Crystal  System  Method  Remark  Result
a-Si3N4 with an areal density of 4.3 per nm² for NH2 and 4.3 per nm² for NH  tricarbonyl(cycloheptatriene)molybdenum adsorbed on a full inhibitor layer of acetylacetone (enol) (bound by Hacac + NH2* → C5H7O2* + NH3; 3.4 per nm²), 1.16 nm² of surface per supercell  transition-state theory on HSE06-D3(BJ)//r²SCAN+rVV10  not checked against measurements; one patch of a glass that a learned potential made; the slab has a lower form; with estimated vibrations  Arrhenius activation energy for molecular desorption (250 °C) 0.54 eV; log10[k_des,mol (s⁻¹)] at 150 °C 11.5; log10[k_des,mol (s⁻¹)] at 250 °C 12.8
pristine Ru(0001)  tetrakis(dimethylamido)hafnium adsorbed on a full inhibitor layer of HCOOH (bound by HCOOH → CHO2* + ½ H2; 7.6 per nm²), 1.57 nm² of surface per supercell  transition-state theory on r²SCAN+rVV10  not checked against measurements; with estimated vibrations  Arrhenius activation energy for molecular desorption (250 °C) 0.87 eV; log10 of the prefactor of molecular desorption in s⁻¹ at 250 °C 19.1; log10[k_des,mol (s⁻¹)] at 150 °C 8.7; log10[k_des,mol (s⁻¹)] at 250 °C 10.7; log10[k_des,mol (s⁻¹)] at 350 °C 12.0
pristine W(110)  bis(cyclopentadienyl)dimethylhafnium adsorbed on a full inhibitor layer of butanal (bound by butanal → C4H7O* + ½ H2; 4.0 per nm²), less one molecule per cell,, 1.48 nm² of surface per supercell  transition-state theory on optB88-vdW//r²SCAN+rVV10  not checked against measurements; with estimated vibrations  Arrhenius activation energy for molecular desorption (250 °C) 0.94 eV; log10[k_des,mol (s⁻¹)] at 150 °C 6.6; log10[k_des,mol (s⁻¹)] at 250 °C 8.8; log10[k_des,mol (s⁻¹)] at 350 °C 10.2
Cu2O(100) with 5.6 bridging OH per 100 Å² (model for the native oxide on copper)  HfCl4 adsorbed on a full inhibitor layer of aniline (bound by aniline + OH* → C6H6N* + H2O; 4.2 per nm²), less one molecule per cell,, 1.43 nm² of surface per supercell  transition-state theory on optB88-vdW//r²SCAN+rVV10  not checked against measurements; with estimated vibrations  Arrhenius activation energy for molecular desorption (250 °C) 1.24 eV; log10[k_des,mol (s⁻¹)] at 150 °C 2.4; log10[k_des,mol (s⁻¹)] at 250 °C 5.3; log10[k_des,mol (s⁻¹)] at 350 °C 7.2